Computed values

Q: What does r2SCAN+D3(BJ) give for a 2D form of HfZrSnS₆ [R3] (1-layer slab)?
A: The ionization potential is 6.96 eV.

Task: estimate the HSE06 result for V substituting for Sn in Cd2SnSe4 [I-4] (1 in 5).
Answer: calculated energy gap between occupied and unoccupied states 1.671 eV, total spin magnetic moment of the cell 1 Bohr magnetons and maximum atom-resolved spin moment 1.144 Bohr magnetons

Q: What does mTASK give for a 2D form of TaOI₂ [C2/m] (2-layer slab)?
A: The calculated E_g^dir is 1.792 eV.

Task: estimate the PBEsol+SOC result for the (010) surface of MoCr [Cmmm] (6.4 Å film) (remark: doubtful).
Answer: calculated E_g 0.00 eV

Task: estimate the PET-OMat-S (machine-learned potential) result for magnesium replacing molybdenum in molybdenum monoboride [C2/c] (1 out of 14).
Answer: substitutional energy 1.17 eV

Q: What does r2SCAN give for the ScCuOS(100) surface [P4/nmm] (film thickness 7.2 Å) (remark: doubtful: the cells may differ in a second way, such as a distortion that only some of them made, so their differences needn't come from the stated change)?
A: The specific surface energy is 0.79 J/m^2.

Q: What does PBEsol give for phosphorus replacing antimony (site 3 of 3) in ordered In₀.₂Ga₀.₈As₀.₄Sb₀.₆ [R3m] (1 out of 9) (remark: doubtful: it relaxed to a cell whose proportions differ from the given one's by over 8%)?
A: The substitutional energy is -0.32 eV.

Q: What does r2SCAN give for TiNbC2 [P4/mmm]?
A: The atomic volume is 10.7 Å³/atom.

Q: What does HSE12s give for a neutral Sn vacancy in Zr4GaSnN2 [P-6m2] (32-atom cell)?
A: The electronic DOS in a window of about ±0.4 eV centered on the Fermi energy is 0.373 states/eV per atom.

Task: estimate the PET-OMat-S (machine-learned potential) result for the Ni₃In(311) surface [Pm3̄m] (film thickness 5.6 Å).
Answer: specific surface energy 1.65 J/m^2

Task: estimate the SevenNet-0 (machine-learned potential) result for hydrogen replacing oxygen (4-fold site) in fergusonite yttrium niobate (1 out of 16).
Answer: substitutional energy 4.76 eV

Task: estimate the HSEsol result for Zr2Ti2GeSi [P4mm].
Answer: electronic DOS in a window of about ±0.4 eV centered on the Fermi energy 0.630 states/eV per atom

Q: What does AM05 give for cobalt replacing iron in iron monoboride [Cmcm] (1 out of 12) (remark: doubtful: the result may owe much to the strain of another method's geometry)?
A: The total spin magnetic moment of the cell is 16.3 Bohr magnetons and the maximum atom-resolved spin moment is 1.554 Bohr magnetons.

Q: What does GAM give for the orthorhombic lanthanum tantalate(110) surface (film thickness 11.4 Å) (remark: doubtful: it includes the strain energy of another functional's geometry)?
A: The specific surface energy is 0.65 J/m^2.

Task: estimate the TM result for S substituting for Se (site 2 of 4) in TaWSe2Te2 [P3m1] (1 in 12) (remark: doubtful: it includes the strain energy of another functional's geometry).
Answer: substitutional energy -0.42 eV

Task: estimate the WC result for Nb5V3Pd [Imm2].
Answer: electronic DOS in a window of about ±0.4 eV centered on the Fermi energy 1.056 states/eV per atom

Q: What does PBEsol give for phosphorus replacing sulfur (site 1 of 2) in Ag₂HgSnS₃Se [Cm] (1 out of 12) (remark: doubtful)?
A: The substitutional energy is 1.13 eV.

Task: estimate the PBEsol result for rhodium replacing titanium (site 1 of 2) in gamma-trititanium pentoxide (1 out of 12).
Answer: electronic DOS in a window of about ±0.4 eV centered on the Fermi energy 0.556 states/eV per atom

Q: What does r2SCAN give for the Ag₃TeSe₄(010) surface [Pmn2₁] (film thickness 14.5 Å)?
A: The mean NN distance is 2.584 angstrom, the distance between the top and bottom atomic planes of the slab is 11.50 angstrom and the shortest interatomic contact is 2.538 angstrom.

Q: What does TASK give for ZnSbI [Cmcm]?
A: The calculated largest E_g near the Fermi energy is 1.272 eV and the calculated energy gap between occupied and unoccupied states is 1.272 eV.

Task: estimate the r2SCAN result for Bi substituting for Hf (4-fold site) in Hf3Ge2 [P4/mbm] (1 in 18).
Answer: electronic DOS in a window of about ±0.4 eV centered on the Fermi energy 0.521 states/eV per atom

Task: estimate the r2SCAN result for a neutral Ti-on-Al antisite in CuAlTiS4 [Imma] (28-atom cell).
Answer: average outward displacement of the defect's nearest neighbors 0.022 angstrom and largest displacement of a host atom 0.063 angstrom

Task: estimate the r2SCAN+rVV10 result for Ba₅Nb₄O₁₅ [P3̄m1] (remark: doubtful: it includes the strain energy of another functional's geometry).
Answer: enthalpy of formation -3.22 eV/atom

Q: What does HSE06 give for Sn substituting for Ir in TiIrSi [Pnma] (1 in 8)?
A: The electronic DOS in a window of about ±0.4 eV centered on the Fermi energy is 0.394 states/eV per atom.

Task: estimate the HSE06 result for a neutral tantalum vacancy (site 2 of 3) in Ta₃NbC [P1̄] (30-atom supercell, elemental reference states) (remark: doubtful: it includes the strain energy of another functional's geometry).
Answer: energy of formation 4.72 eV

Q: What does optB88-vdW give for Sc₅Ir₄In [P4/mmm] (remark: doubtful: it includes the strain energy of another functional's geometry)?
A: The enthalpy of formation is -1.02 eV/atom.

Q: What does HSE12s give for the ZnMoF₆(112̄0) surface [R3̄] (film thickness 5.2 Å)?
A: The calculated E_g is 4.05 eV.

Q: What does LAK give for KGeH3 [P21/m]?
A: The atomic volume is 16.8 Å³/atom.

Q: What does PBEsol give for the sodium nickel oxide(010) surface [P2₁/c] (film thickness 6.0 Å)?
A: The maximum atom-resolved spin moment is 1.316 Bohr magnetons.

Task: estimate the SOGGA result for the Mo₃Co₃Al₂(101̄0) surface [R32] (film thickness 8.0 Å).
Answer: calculated E_g 0.00 eV

Q: What does r2SCAN give for HgIn4Sb4Se [Cm]?
A: The atomic volume is 34.3 Å³/atom.

Task: estimate the HISS result for a neutral nickel-on-copper antisite defect (next to 8 Al, 3 Cu and 3 Ni) in CoNi₂Cu₃Al₆ [Cmmm] (24-atom supercell).
Answer: electronic DOS in a window of about ±0.4 eV centered on the Fermi energy 0.203 states/eV per atom, spin polarisation near the Fermi level -16.94 %, total spin magnetic moment of the cell 3.227 Bohr magnetons and maximum atom-resolved spin moment 1.577 Bohr magnetons